Simulation summary

cubic CdCu4Sc [F-43m] by DFT (PBEsol) -> density of states within about 0.2 eV of the Fermi level 0.502 states/eV per atom
Ba3SrTa2O9 [P-3m1], +2.4% biaxial strain in the (10-10) plane by HISS -> calculated smallest direct gap 5.798 eV, energy relative to the unstrained cell 10.07 meV/atom, mean in-plane stress, positive in tension 4.221 GPa
monoclinic Na2S5 (sodium pentasulfide) [C2/m] by SevenNet-l3i5 (machine-learned potential) -> lowest optical phonon at the zone centre (negative if imaginary) -271.9 cm⁻¹
rhombohedral SrGeBr [R-3m] by HSE06 hybrid DFT -> calculated smallest direct gap 0.209 eV
hexagonal BaSi2 (barium disilicide) [P6/mmm] by HSE06 hybrid DFT (remark: doubtful: it includes the strain energy of another functional's geometry) -> energy relative to the P-3m1 structure 38.21 meV/atom
trigonal VMoS2Se2 [P3m1], at 2 GPa by r2SCAN+D3(BJ) -> lowest optical phonon at the zone centre (negative if imaginary) 35.15 cm⁻¹
tetragonal AlRhW2 [I4/mmm] by SOGGA -> density of states within about 0.2 eV of the Fermi level 0.601 states/eV per atom, mean Fermi velocity 5.098 10⁵ m/s
cubic Cu4AgTi [F-43m] by PET-OMat-S (machine-learned potential) -> formation energy 0.0 eV per atom
trigonal GaB2As3 [P3m1], on the lattice of GaB2P3 by r2SCAN meta-GGA -> density of states within about 0.2 eV of the Fermi level 0.057 states/eV per atom
orthorhombic ZnNi4La [Cmmm] by MACE-MPA-0 (machine-learned potential) (remark: without LO-TO splitting) -> highest zone-center phonon 249 cm⁻¹
tetragonal CuSr2N2 [I4/mmm] by PET-MAD-S 1.6 (machine-learned potential) -> shear modulus (Hill average) 38.45 GPa, Young's modulus (Hill average) 98.65 GPa, elastic constant C11 123.0 GPa, elastic constant C12 51.41 GPa, elastic constant C13 40.69 GPa, elastic constant C33 174.2 GPa
monoclinic AlAgGeSe2S2 [C2] by DFT-LDA -> calculated band gap 1.6 eV
CaAlSbO [P63mc] by DFT (PBEsol) -> elastic constant C13 29.71 GPa, elastic constant C33 88.67 GPa, elastic constant C44 30.29 GPa, Poisson's ratio (Hill average) 0.256, longitudinal speed of sound in a polycrystal 5.015 km/s, transverse speed of sound in a polycrystal 2.872 km/s
monoclinic ScNbO4 (scandium niobate) [C2/m], +0.8% biaxial strain in the (001) plane by DFT (PBEsol) -> volume 14 Å³ per atom
rhombohedral Sn4CuPd2 [R-3m], at 1 GPa by r2SCAN meta-GGA -> density of states within about 0.2 eV of the Fermi level 0.346 states/eV per atom
cubic AgAlY2 [Fm-3m] by optPBE-vdW -> density of states within about 0.2 eV of the Fermi level 0.809 states/eV per atom, mean Fermi velocity 2.521 10⁵ m/s